{"compound": "Na2ZnSnSe4", "space_group": "I-42m", "method": "LMBJ", "hole mass (harmonic mean over directions) [m_e]": 0.804}
{"compound": "rock-salt SnTe", "space_group": "Fm-3m", "system": "-0.8% uniaxial strain along [001]", "method": "OFR2", "energy relative to the unstrained cell [meV/atom]": 0.747, "uniaxial stress, positive in tension [GPa]": -1.046}
{"compound": "AgK5O2Se", "space_group": "P4/mmm", "method": "HISS", "computed smallest direct gap [eV]": 3.384, "hole mass (harmonic mean over directions) [m_e]": 1.591}
{"compound": "Ce-Pt-In compound CePt4In", "space_group": "F-43m", "system": "ε_biax = +2% in the (001) plane, all other strains zero", "method": "rev-vdW-DF2", "remark": "doubtful: the average over energy may be far from the value at the Fermi level itself, and can even change the other way", "density of states within about 0.2 eV of the Fermi level [states/eV per atom]": 1.273}